At the r2SCAN+rVV10 level, Ba3SeO6 (C2/m) shows a magnetization M of 0.00 μB per atom. At the r2SCAN+rVV10 level, a (107) slab of Zr-Ag compound Zr2Ag (I4/mmm) shows a vacuum work function of 3.77 eV.